At the transition-state theory on r²SCAN+rVV10 level, the reaction [C5H7O2]* + Ru(tmm)(CO)3 → [C5H7O2]Ru(tmm)(CO)2* + CO (Ru(tmm)(CO)3 = tricarbonyl(trimethylenemethane)ruthenium) at a full inhibitor layer of acetylacetone (enol) (bound by Hacac → C5H7O2* + ½ H2; 2.7 per nm²) on bare W(110) (1.48 nm² cell, gas at 10 Pa) (remark: not checked against measurements; a higher saddle may lie on the way; from a constrained structure, not a true saddle; the top may be a constrained point on the way into the layer; with estimated vibrations) shows a log10 of the net rate per site in s⁻¹, ignoring competing reactions (150 °C) of -27.3, a log10 of the net rate per site in s⁻¹, ignoring competing reactions (250 °C) of -22.9 and a log10 of the net rate per site in s⁻¹, ignoring competing reactions (350 °C) of -20.1.
According to DFT (r2SCAN), Si on In's site with added H near the interface of amorphous HfO2 on amorphous In3GaZn2O8 (3.3 Å into the amorphous In3GaZn2O8 from interface 1) (remark: one site in one model; shallow levels aren't counted) has a stable charge across the gap of amorphous In3GaZn2O8 of 2 e.
According to RPBE//rev-vdW-DF2, the loss of one H atom from adsorbed SiH3I to the Co/Si-terminated CoSi(100) surface, leaving SiH2I* and H* (remark: it probably has a faster way to split) has an activation barrier from the adsorbed reactant of 0.32 eV and an energy of the transition state relative to the gas-phase reactant of -0.80 eV.
According to DFT-PBEsol, the clean distorted cubic TaN(100) surface with an adsorbed Mo_3 cluster (remark: a soft, vacancy-free slab, unlike the real crystal; the same calculation in r2SCAN+rVV10 missed its lab check; reactions weren't searched for, so a lower one may exist) has an energy of a form that breaks surface bonds, relative to the lowest intact form of -0.25 eV.
According to rev-vdW-DF2, adsorbed [Ni(acac)2] on the (111) surface of nickel (acac: acetylacetonate) (remark: this method missed its lab check) has an adsorption energy (negative if bound) of -2.17 eV and a formation energy (against Ni(s), CH4(g), H2O(g) and H2(g)) of 8.97 eV.
At the r²SCAN-D4//ωB97X-D3(BJ) level, the gas-phase dissociation Zn(OSiMe3)2 → Zn(OSiMe3) + OSiMe3 (remark: not checked against measurements) shows a bond dissociation energy at 0 K of 4.25 eV.
According to rev-vdW-DF2, interstitial H at the coincidence interface of NiAl(110) with two sheets of graphene (solute density one per 1.04 nm², 9:20 coincidence cell, 30° rotation, graphene strained by 0.8% and -1.2%) (remark: the same calculation in r2SCAN missed its lab check; an idealized interface, with no sites tried inside the graphene) has a Rice-Wang change in the work of separation per solute atom (negative if embrittling) (solute on the NiAl fracture surface) of 0.01 eV.
At the r²SCAN+rVV10 level, Mo(110) with 25% of its top-layer atoms replaced by Si (remark: the added element's arrangement is assumed) shows a d-band centre of top-layer Mo relative to the Fermi level of -0.20 eV.
According to rev-vdW-DF2, Ru(cyclo[CH2CHCHCHCHCH]) adsorbed on Ru(0001) precovered with 9.8 O per nm² (slab cell with a surface area of 1.02 nm²) has a shortest bond from adsorbate Ru to surface Ru of 2.45 Å, a longest Ru-C bond length within the adsorbate of 2.20 Å and a longest C-C bond length within the adsorbate of 1.51 Å.
At the transition-state theory on rev-vdW-DF2//r²SCAN+rVV10 level, tricarbonyl(trimethylenemethane)ruthenium adsorbed on a full inhibitor layer of trimethoxy(phenyl)silane (bound by SiPh(OMe)3 + H* → SiC8H11O2* + CH4O; 2.1 per nm²) on amorphous SiO2 with 4.1 OH/nm² (in-plane cell area 1.45 nm²) (remark: not checked against measurements; one patch of a glass that a learned potential made; the slab has a lower form; with estimated vibrations) shows a log10 of the rate constant of molecular desorption in s⁻¹ (150 °C) of 12.0.
According to RPBE, a lone Ag adatom at an A-type step edge on the Ag(111) surface (remark: the same calculation in r2SCAN+rVV10 missed its lab check on metal adatoms) has an adsorption energy at the step's foot, from the free atom (negative if bound) of -1.875 eV.
At the r²SCAN+rVV10 level, a cluster of 4 Rh atoms on the clean Ti termination of TiN(111) (best structure from the search, no reaction with the substrate) (remark: this method missed its lab check; a larger cell may hold a lower, longer shape; the slab's magnetism may be an artefact) shows an energy per atom relative to the bulk metal of -0.59 eV, a binding energy per atom against free atoms (positive if bound) of 6.38 eV and an energy to split into adsorbed clusters of 2 and 2 atoms of 0.45 eV.
At the ωB97X-D3(BJ) level, the reactant complex of the gas-phase reaction HfCp2Cl2 + SiH(OSiH3)3 → Hf(Si(OSiH3)3)Cp2Cl + HCl (singlet; second reactant: a molecular model of a hydride; surface modeled: silica) shows a H-Cl distance (bond that the reaction forms) of 3.21 Å and a H-Cl Mayer bond order (bond that the reaction forms) of 0.00.
According to transition-state theory on optB88-vdW//r²SCAN+rVV10 (no better than guessing on published processes), the initial uptake of HfCl4 after the inhibitor trimethoxy(propyl)silane (100 Pa; a layer with a one-molecule gap in each cell wherever it stays) on bare Pt(111) surface relative to amorphous SiO2 with 4.1 OH nm⁻² (p_precursor = 10 Pa) (remark: r2SCAN+rVV10 missed its lab check on sticking probabilities; first steps on ideal surfaces, not a film's selectivity; one patch of a glass that a learned potential made; the limits are for a further step that takes 1 s or no time; the slab has a lower form; this approach missed its lab check on selectivity; uptake on Pt(111) is rough) has a lower limit of log10 of the uptake rate on Pt(111) over that on SiO2 (250 °C) of -3.1, a lower limit of log10 of the uptake rate on Pt(111) over that on SiO2 (350 °C) of -5.2, a upper limit of log10 of the uptake rate on Pt(111) over that on SiO2 (250 °C) of 0.0 and a upper limit of log10 of the uptake rate on Pt(111) over that on SiO2 (350 °C) of 0.0.
At the harmonic transition-state theory on rev-vdW-DF2 level, the reaction CoCp2* → Co(Cp)* + (Cp)* on Al/Co-terminated CoAl(110) (remark: this method missed its lab check on barriers; the saddle has no imaginary mode on a rigid slab; DFT didn't follow the whole path) shows a log10 of the backward rate constant in s⁻¹ (300 °C, per site at unit coverages) of -8.6 and a log10 of the reaction probability per collision from the gas (300 °C) of -2.1.
At the PBE0-D3(BJ)//ωB97X-D3(BJ) level, the gas-phase dissociation Ru(PhEt)(dmbd) → Ru(PhEt) + dmbd (PhEt: ethylbenzene, dmbd: 2,3-dimethylbutadiene) (remark: not checked against measurements) shows a bond dissociation energy at 0 K of 3.66 eV.
According to LAK on r²SCAN geometries, a Ga atom (bonded to 5 O; 3.93 Å from the defect) at an O vacancy (charge 0; the missing O was bonded to 2 In and 1 Zn; nearest metals Zn at 1.7 Å, In at 1.8 Å, In at 2.2 Å, Zn at 2.7 Å and Zn at 3.1 Å) in glassy InGaZnO4 (remark: such values missed their lab check; a learned potential made the glass) has a quadrupole coupling C_Q of ⁷¹Ga of -16.1 MHz.
According to r²SCAN+rVV10, the band of the bend of SiH bonded to three Si (6 modes per cell) at the reacting site after the step SiH2Cl2(g) → SiHCl2* + H* (at two bonded surface atoms (bare Si and bare Si)) on otherwise hydrogen-terminated Si(110) surface (1.3 nm² per periodic cell) (remark: not checked against measurements; this method's intensities are noisy on Si and Ge, and weak ones by twofold or more; the product may have lower forms) has an infrared intensity (per cell, field normal to the surface) of 4.5 km/mol.
According to PBEsol on r²SCAN+rVV10 geometries, rutile TiO2 with 1 Ti replaced by Be and 2 O by F in a supercell of 8 formula units (lowest-energy configuration found, relaxed to zero stress, space group Cm, parent rutile axes with a ≤ b) (remark: not checked against measurements) has a mean Born effective charge of Ti along a of 5.66 e, a mean Born effective charge of Ti along b of 5.58 e, a mean Born effective charge of Ti along c of 6.98 e, a mean Born effective charge of Be along a of 2.41 e, a mean Born effective charge of Be along b of 1.75 e and a mean Born effective charge of Be along c of 2.77 e.
At the PBEsol ΔSCF on r²SCAN+rVV10 geometries level, a C atom (in C4O4W; bonded to O and W, and to Ir of the surface) of reacted W(CO)6 (split into C4O4W (on Ir and O) and 2 × CO (on Ir)) on Ir(111) with one fcc-bound O atom per four top-layer Ir atoms (2×2 periodicity) (0.98 nm⁻² coverage) (remark: its lab check passed, but had no case like this; other products may be lower) shows a core-level C 1s binding energy (from the Fermi level, calibrated to one measured line) of 285.52 eV.
According to ωB97X-D3(BJ), the protonolysis reaction TiBr4 + CH3CH(CH3)OH → Ti(CH3CH(CH3)O)Br3 + HBr in the gas phase has a Ti-Br distance (reacting bond in the first reactant) of 2.30 Å, a Ti-Br Mayer bond order (reacting bond in the first reactant) of 1.24, a Hirshfeld charge on the Ti in the first reactant of 0.30 e, a H-O distance (reacting bond in the second reactant) of 0.96 Å and a H-O Mayer bond order (reacting bond in the second reactant) of 0.98.
According to HSE06 + Boltzmann transport with a constant mean free path, L12 LuPd3 (cell and coordinates from the r²SCAN meta-GGA) (remark: the same calculation in r2SCAN missed its lab check) has an ordinary weak-field Hall coefficient at 295 K (negative if electron-like) of 1.39 ×10⁻¹⁰ m³/C.
According to ωB97X-D3(BJ), gaseous FeH⁺ (quintet, cation of: iron monohydride) has a zero-point energy of 0.117 eV and a harmonic wavenumber of 1893 cm-1.
At the RPBE ΔSCF on r²SCAN+rVV10 geometries level, a Cl atom (bonded to Si, and to Ni of the surface) of intact adsorbed SiMe3Cl on pristine NiSi(010) in the Pnma setting with b as the smallest lattice parameter (0.89 nm⁻² coverage) (remark: not checked against measurements; the thin slab distorts; the surface is metastable, as it has a lower form; at best metastable, as a reacted form is lower) shows a core-level Cl 2p3/2 binding-energy shift (relative to Cl bonded to Si in gaseous SiMe3Cl, after adding the adsorbate-free surface's work function) of -0.79 eV.